rev-vdW-DF2 gives Ni(CH3CH(CH2)CH3)(tmeda)Cl adsorbed on Al/Ni-terminated NiAl(110) (tmeda: tetramethylethylenediamine) a nearest surface Al distance from adsorbate Cl of 2.44 angstrom, an intra-adsorbate Ni–C bond length of 1.93 angstrom, a longest carbon-carbon bond length in the adsorbate of 1.54 angstrom, a longest nickel-nitrogen bond length in the adsorbate of 2.12 angstrom, a longest carbon-nitrogen bond length in the adsorbate of 1.50 angstrom and an intra-adsorbate Ni–Cl bond length of 2.19 angstrom. r2SCAN+rVV10 gives atomic Cl adsorbed on amorphous Al2O3 with 7.2 F per nm² (coverage 0.90 per nm²) (remark: one small patch, and a learned potential made the glass; the surface is metastable, as it has a lower form; a bond of the surface opens) a minimum Cl-Al distance between adsorbate Cl and surface Al of 2.09 angstrom.